Crystal	System	Method	Remark	Standard Gibbs energy change at 25 °C [kJ/mol]
aqueous conversion of [CuI2(H2O)3] (square pyramidal, doublet) to [CuI2(H2O)4] (octahedral, doublet)	stoichiometry completed with H₂O(l)	LC-ωPBE-D3(BJ)/SMD//B3LYP-D4 with no outer waters	not checked against measurements	14.9